formula	symmetry	functional	E_form [eV per atom]
ScInO3	R-3	HSE06+D3	-2.73
TlMg3Cd4Zn8Se16	No. 111	HSEsol	-0.85
MnAu6Al2	No. 12	r2SCAN	-0.31
LiVO3	No. 148	r2SCAN+U	-2.41
HfZrAl2C2N2	No. 166	r2SCAN	-1.07
GaSnF7	No. 4	r2SCAN+rVV10	-2.77
ScGa2Al3	No. 123	r2SCAN	-0.31
Be9Sc2N8	P63/mmc	r2SCAN	-1.34
LiCaMnV2(PO4)3	No. 9	r2SCAN+U	-2.62
AcVO4	No. 14	r2SCAN	-3.33
MgAs2O6	No. 15	r2SCAN	-1.74
LiScSiO4	No. 62	r2SCAN	-3.23
B3S4I	No. 152	r2SCAN	-0.43
KNa11Rh6F36	No. 1	r2SCAN	-2.36
In8Ge7O24(CO4)	No. 8	revTPSS	-1.57
GeSiO4	No. 20	r2SCAN	-2.37